{"formula": "NbRu2Al", "sg": "P4/mmm", "case": "(110) surface, 8.7 Å film", "xc": "LDA", "density of states N(E) averaged over approximately E_F ± 0.2 eV [states/eV per atom]": 0.572}
{"formula": "(110)-oriented CuInSn2 surface", "sg": "No. 123", "case": "film thickness 4.5 Å", "xc": "PBEsol", "remark": "doubtful", "density of states N(E) averaged over approximately E_F ± 0.2 eV [states/eV per atom]": 0.505}
{"formula": "Y4RuPt3", "sg": "P4/mmm", "case": "(110) surface, 7.3 Å film", "xc": "r2SCAN", "remark": "doubtful", "density of states N(E) averaged over approximately E_F ± 0.2 eV [states/eV per atom]": 0.758}
{"formula": "YbNi2B2C", "sg": "No. 139", "xc": "r2SCAN", "remark": "doubtful", "density of states N(E) averaged over approximately E_F ± 0.2 eV [states/eV per atom]": 0.737}